Simulation summary

LiCdPSe$_4$ [I$\bar{4}$], (100) facet, 6.2 Å thin film by HSE => CBM depth below vacuum 3.48 eV
FrCuAs [C2/m], (010) facet, 4.1 Å thin film by HSE (remark: doubtful) => CBM depth below vacuum 2.70 eV
UB2O6 [C2/c], sheet, 2 layers by r2SCAN+D4 => CBM depth below vacuum 5.43 eV
Cd$_2$HgS$_2$Te [Imm2], (010) facet, 12.9 Å thin film by HISS => CBM depth below vacuum 4.08 eV
NiV$_2$O$_6$ [Amm2], (010) facet, 10.7 Å thin film by HSEsol => CBM depth below vacuum 5.98 eV
InGa$_4$PAs$_4$ [Imm2], (100) facet, 8.1 Å thin film by r²SCAN => CBM depth below vacuum 3.93 eV
BaGeOsO$_6$ [P312], (11$\bar{2}$0) facet, 7.7 Å thin film by r2SCAN+rVV10 => CBM depth below vacuum 4.82 eV
Si$_2$CGe [Cm], (010) facet, 8.3 Å thin film by HSE (remark: doubtful: this k-mesh is coarse for a metal) => CBM depth below vacuum 4.08 eV
MgCdZnSe3 [Imm2], (010) surface, 4.2 Å film by PBEsol+D3 => CBM depth below vacuum 3.53 eV
ZrS$_2$, selenium incorporated on the sulfur sublattice ($\mathrm{Se_{S}}$) in a sheet, 5.56% Se doping by HISS => CBM depth below vacuum 5.00 eV
Cs2PoI6 [Fm-3m], (111) surface, 13.5 Å film by HSE => CBM depth below vacuum 3.86 eV
HgF$_2$ [Fm$\bar{3}$m], (110) facet, 15.7 Å thin film by r2SCAN+SOC => CBM depth below vacuum 6.12 eV
Y$_2$O$_3$, (001)-oriented film, approx. thickness 13 Å, Gd instead of the outermost Y by r²SCAN => CBM depth below vacuum 1.38 eV
BaPdO$_3$ [P6$_3$mc], (11$\bar{2}$0) facet, 8.5 Å thin film by GGA-PBEsol => CBM depth below vacuum 3.97 eV
ordered ZnS$_{0.75}$Te$_{0.25}$ [R3m], (11$\bar{2}$0) facet, 3.9 Å thin film by r²SCAN => CBM depth below vacuum 2.89 eV
Ag$_2$Cu$_2$TeO$_6$, (010)-oriented film, about 9 Å thick, orientation given in the ordered crystal's axes, with chromium in place of the outermost copper by HSE (remark: doubtful) => CBM depth below vacuum 3.77 eV
RhBr3 [C2/m], sheet, 2 layers by r2SCAN+D3(BJ) => CBM depth below vacuum 4.73 eV
Tl$_2$Se$_5$, (010)-oriented film, thickness: approx. 12 Å by SOGGA => CBM depth below vacuum 4.45 eV
LaSeO$_3$F [P2$_1$/m], (001) facet, 6.7 Å thin film by HISS => CBM depth below vacuum 0.77 eV
Ga$_3$PAs$_2$ [C2], (100) facet, 17.8 Å thin film by HSE => CBM depth below vacuum 3.89 eV
Ga$_2$Al$_3$P$_3$Sb$_2$ [Imm2], (100) facet, 8.1 Å thin film by WC => CBM depth below vacuum 4.04 eV
Pb$_2$Sn$_2$S$_3$Te [P$\bar{1}$], (100) facet, 13.8 Å thin film by HISS (remark: doubtful: the cells may differ in a second way, such as a distortion that only some of them made, so their differences needn't come from the stated change) => CBM depth below vacuum 4.06 eV
Rb2Na3Br5 [C2/m], (010) surface, 6.7 Å film by r²SCAN => CBM depth below vacuum 1.62 eV
BeZn$_2$SeTe$_2$ [P3m1], (11$\bar{2}$0) facet, 10.2 Å thin film by r²SCAN => CBM depth below vacuum 3.30 eV
ZrW2O8, N substituting for O (1-fold site) in a sheet, 1 in 24 by HSE => CBM depth below vacuum 6.59 eV
Sn5S6Se4, sheet by HSE => CBM depth below vacuum 4.99 eV
Zn$_3$S$_2$Te [P3m1], (11$\bar{2}$0) facet, 5.9 Å thin film by HSE => CBM depth below vacuum 3.21 eV
Y2VAsO8 [I-4m2], (100) surface, 10.6 Å film by r²SCAN => CBM depth below vacuum 4.20 eV
HfPtSe3Te [Cm], sheet, 1 layer by r²SCAN (remark: doubtful) => CBM depth below vacuum 4.68 eV
TiIrO$_4$ [I4$_1$md], (110) facet, 9.3 Å thin film by HSE12s (remark: doubtful: this k-mesh is coarse for a metal) => CBM depth below vacuum 6.88 eV
ZrP$_2$O$_6$F$_2$, neutral fluorine-site vacancy ($\mathrm{V_{F}}$) in a sheet, 33 atoms/cell by GGA-PBEsol (remark: doubtful) => CBM depth below vacuum 4.79 eV
K$_2$SrCd$_2$O$_4$ [C2/m], (010) facet, 7.4 Å thin film by r²SCAN => CBM depth below vacuum 2.12 eV